Task: estimate the rVV10 result for C14H9I [Pnma] (at 6 GPa) (remark: doubtful).
Answer: hole mass (harmonic mean over directions) 1.520 m_e

Task: estimate the LDA result for RuFeP4 [P2/m, no. 10] ((001) plane strained biaxially by -1%) (remark: doubtful: the gap is so narrow that the bands may be inverted).
Answer: hole mass (harmonic mean over directions) 0.372 m_e